Simulation summary

| crystal | space group | system | method | remark | result |
|---|---|---|---|---|---|
| 4H-silicon carbide | - | Ti-for-Si substitution complexed with a Cl-for-C substitution, 4H polytype, charge -1, spin 1, on the quasi-cubic site of C and the quasi-cubic site of Si, about Cs symmetry, nucleus: Si with 3 C at 1.82 to 1.84 Å and 1 Cl at 2.22 Å, 3.8 Å from the atom with the most spin, mean of 2 alike | HSE06 | the isotropic part lacks core polarization | ²⁹Si isotropic hf coupling (Axx + Ayy + Azz)/3 -16.4 MHz; ²⁹Si anisotropic hyperfine parameter b (with A∥ = a + 2b) -1.56 MHz |
| freestanding (110)-oriented rutile GeO2 (P42/mnm) film 4 cation layers thick | - | 2×1 cell, with 1 × (O added as a peroxide) on each face per 36 Å² cell | r²SCAN+rVV10 | not checked against measurements | ECoN in cation layer 1 from the surface (mean of both sides) 5.6; ECoN in cation layer 2 from the surface (mean of both sides) 6.0 |
| a-GeSe | - | reaction Ge-Se + H2 → Ge-H + H-Se of one molecule with one Ge-Se bond, at one 2.38 Å bond picked as typical, with the attacked Ge bonded to 2 Se and 2 Ge, and the leaving Se to 2 Ge at an angle of 105° to the bond | transition-state theory on r²SCAN+rVV10 | not checked against measurements; a learned potential made the glass; other bonds change too; rough, as the saddle's unstable mode wasn't resolved; no tunnelling or back reaction | lg A at 25 °C (prefactor A in s⁻¹, incl. ZPVE contribution) 12.8; base-10 logarithm of the unimolecular rate constant in s⁻¹ for reaction of the pre-reactive complex at 400 °C 3.3; log₁₀ of the pseudo-first-order rate constant per bond in s⁻¹, in equilibrium with gas at 1 bar and 400 °C -7.4; lg A at 400 °C (prefactor A in s⁻¹, incl. ZPVE contribution) 12.4; base-10 logarithm of the unimolecular rate constant in s⁻¹ for reaction of the pre-reactive complex at 900 °C 6.9; log₁₀ of the pseudo-first-order rate constant per bond in s⁻¹, in equilibrium with gas at 1 bar and 900 °C -1.4 |
| beta-silicon nitride | P63/m, hexagonal | interstitial H complexed with a N-site vacancy, on the N site with 3 Si neighbours at a mean 1.73 Å, net spin 1 μB at charge +1 and 0 μB at charge 0, in a metastable form at charge +1 | HSE06 | one charge is never the lowest (negative U); from an extrapolated curve; such values missed their lab check | relaxation energy in charge state +1, from the equilibrium geometry of charge state 0 1.36 eV; Huang–Rhys factor for lattice relaxation after the charge-state change 0 → +1, evaluated in charge state +1 35 |
| C in place of Si at the coincidence-lattice heterointerface of C54 TiSi2(001) and N-terminated wurtzite AlN(000-1) | - | one solute atom per 0.79 nm², matched at 4:9 surface cells, rotated by 0.1°, AlN strained by 2.5% and 1.9%, with a the shortest axis and c the longest | PBEsol | not checked against measurements; an idealized interface, with no sites tried inside the AlN; a lower, rearranged form isn't counted; the solute relaxes over 1 Å off that site | segregation energy from its most stable form, off the lattice sites beside an empty Si site, in bulk TiSi2 (negative if bound) (most stable site) -2.03 eV |
| monoclinic HfO2 | P21/c | vacancy of O next to interstitial H, on the O site with 3 Hf neighbours at a mean 2.08 Å, net spin 0 μB at charge +1 and 1 μB at charge 0 | DD-r²SCAN | one charge is never the lowest (negative U); from an extrapolated curve; such values missed their lab check | relaxation energy in charge state 0, from the equilibrium geometry of charge state +1 0.85 eV; Huang–Rhys factor for lattice relaxation after the charge-state change +1 → 0, evaluated in charge state 0 22 |
| alpha-Al2O3 | R-3c | interstitial Ni, charge +3, spin 1/2, about Ci symmetry, nucleus: Ni with 6 O at 1.85 to 1.98 Å and 2 Al at 2.27 to 2.28 Å, part of the defect and with the most spin | DD-PBE0 on HSE06 geometries | transition-metal guests' couplings missed their lab check; the orbital term is left out, and may be large | dipolar hyperfine parameter T for ⁶¹Ni (A∥ = A_iso + 2T) -74.1 MHz |
| AlN (wurtzite), Be content 4.17% and Sn content 4.17% of cation sites | - | stress-free, one quasi-random Al44Be2Sn2N48 cell | HSE06 on r²SCAN+rVV10 geometries | this method missed its lab check | computed bandgap energy (counting any defect levels) 4.8 eV |
| BP:Be (F-43m, [Be] = 1.3×10²¹ cm⁻³, 3.12% of the B sublattice) | - | periodic array of neutral dopants, at the undoped r2SCAN lattice, no spin-orbit coupling | TASK on r²SCAN geometries | not checked against measurements | Fermi level depth below the valence band maximum (undoped host, rigid-band approximation, same hole concentration) 0.405 eV; N(EF) of the undoped host with rigid bands at the same hole concentration 5.2e+21 per eV per cm³ |
| ordered Hf0.5Zr0.5O2 | Pc, monoclinic | Sc-for-Hf substitution complexed with a Ga-for-Hf substitution, polar orthorhombic phase, Hf and Zr in alternate (001) planes, charge -1, spin 1/2, about C1 symmetry | PBEsol on HSE06 geometries | this charge is never the stable one | sum of Ga atomic spin populations -0.01 electrons; sum of Hf atomic spin populations 0.00 electrons; sum of O atomic spin populations 1.03 electrons; sum of Sc atomic spin populations -0.01 electrons; sum of Zr atomic spin populations -0.01 electrons |
| amorphous mixed oxide of indium, gallium and zinc in the atomic proportions 3:1:1 | - | O atom (bonded to 2 In and 2 Ga; to 1 In and 3 Ga without the defect; 3.01 Å from the defect) at interstitial H (charge -1; as a hydroxyl; nearest metals Ga at 2.5 Å, In at 2.6 Å, In at 2.6 Å, Ga at 2.6 Å and In at 3.1 Å) | LAK on r²SCAN geometries | such values missed their lab check; a learned potential made the glass; metals trap two of the electrons, and in HSE06 such forms are almost never as stable as charge +1 | C_Q (e²qQ/h) of ¹⁷O 1.70 MHz |
| AlN(0001) with 3/4 ML of F (1 ML = one per top-layer Al atom) | - | S atom (bonded to H and C, and to Al of the surface; donating an H bond to F) of intact adsorbed EtSH, coverage 1.00 per nm² | r²SCAN+rVV10 | the slab has an unscreened polarization field; a bond of the surface opens | d_S-H 1.36 Å; d_S-C 1.84 Å; length of the S-Al bond to the substrate 2.39 Å; H···acceptor distance of the hydrogen bond donated to F 1.86 Å; Δz above the uppermost heavy atom of the adsorbate-free surface 0.6 Å |
| amorphous Ga-Zn oxide (Ga:Zn = 1:5) | - | O atom (bonded to 2 Ga and 1 Zn at 1.85 to 1.97 Å), defect-free, quenched sample 5 | HSE06 on r²SCAN geometries | such values missed their lab check; a learned potential made the glass | C_Q (e²qQ/h) of ¹⁷O 5.64 MHz |
| bare β-Ga2O3(010) | - | ordered monolayer of the amine C18H39N (R-NH2 → RNH2*, R = octadecyl), 1.46 molecules per nm², 1 per cell | optB88-vdW on rev-vdW-DF2 geometries | not checked against measurements; the uncoated surface has a lower, rebuilt form | per-molecule reaction energy ΔEr (from the uncoated surface and gaseous reactant, ΔEr < 0 favorable) -4.00 eV |
| substitutional N on an O site near the amorphous Al2O3/amorphous InGaZnO4 interface | - | 6.6 Å into the amorphous InGaZnO4 from interface 2 | TASK | one site in one model; a metastable level in HSE06; the glass itself may hold the carrier; includes a wider rearrangement of the stack; its depth differs with its charge; the same calculation in HSE06 missed its lab check | Fermi level above the amorphous InGaZnO4 VBM at which charge states +1 and 0 have equal formation energy 0.38 eV |
| amorphous In-Ga oxide (In:Ga = 1:5) | - | O atom (bonded to 4 Ga; 3.82 Å from the defect) at interstitial H (charge +1; as a hydroxyl; nearest metals Ga at 2.3 Å, Ga at 2.5 Å, In at 2.5 Å, Ga at 2.6 Å and Ga at 3.0 Å) | r2SCAN | such values missed their lab check; a learned potential made the glass | C_Q (e²qQ/h) of ¹⁷O -2.83 MHz; asymmetry parameter η of the electric field gradient tensor 0.18 |